Calculated properties

When AlMe2(OiPr) adsorbed on bare Cu2O(111) (coverage 0.81 per nm², intact) is calculated with r2SCAN+rVV10 (remark: at best metastable, as a reacted form is lower in r2SCAN+rVV10), the shortest bond from adsorbate O to surface Cu is 1.88 Å, the shortest bond from adsorbate Al to surface O is 1.85 Å, the largest change in Al-O bond length on adsorption is 0.142 Å, the largest change in C-O bond length on adsorption is 0.037 Å and the largest change in Al-C bond length on adsorption is 0.028 Å.